First-principles data

Formula & Space group & Method & Result \\
\hline
TaNb3Co8Al4 & Pm-3m & PBEsol & density 8.444 g/cm³; mean distance to the nearest neighbour 2.548 Å; lattice constant a 5.890 Å; mean distance from the Ta site to its 8 nearest neighbours 2.546 Å \\
CoAgRu$_{6}$ & P2/m & r²SCAN & density 11.64 g/cm³; mean distance to the nearest neighbour 2.632 Å; lattice constant a 4.662 Å; lattice constant b 2.683 Å; lattice constant c 8.958 Å; β of the conventional cell 100.2 ° \\